Compound, Case, Method, Remark, Initial-state Ga 1s core-level binding energy shift relative to the Ga average in the defect-free film [eV], Initial-state Ga 1s core-level binding energy shift relative to the same atom in the defect-free structure [eV]
amorphous InGaZnO4 (cooled at 3 K/ps), "Ga atom (bonded to 4 O; 3.84 Å from the defect) at an O vacancy (charge 0; the missing O was bonded to 1 In, 1 Ga and 2 Zn; nearest metals Zn at 1.7 Å, Ga at 1.8 Å, Zn at 2.3 Å, In at 2.4 Å and Zn at 2.9 Å)", r²SCAN, not checked against measurements; a learned potential made the glass; with the core hole its sign may differ, -0.37, -0.04